{"formula": "gaseous Mg(thd)⁺", "case": "singlet, cation of: (2,2,6,6-tetramethyl-3,5-heptanedionato)magnesium", "xc": "ωB97X-D3(BJ)", "Mg-O distance (center to ligand) [Å]": 1.843, "O-Mg-O angle [degrees]": 103}
{"formula": "gaseous Mg(OMe)2", "xc": "PBE0-D3(BJ)", "Mg-O distance (centre to ligand) [Å]": 1.756, "intrinsic atomic orbital charge on the central Mg [e]": 1.76, "Bader charge on the central Mg [e]": 1.77}
{"formula": "gaseous Mg(dmap)2", "case": "dmap: 1-dimethylamino-2-propoxo", "xc": "PBE0-D3(BJ)", "Mg-O distance (centre to ligand) [Å]": 1.879, "Mg-N distance (centre to ligand) [Å]": 2.172, "intrinsic atomic orbital charge on the central Mg [e]": 1.64, "Bader charge on the central Mg [e]": 1.73}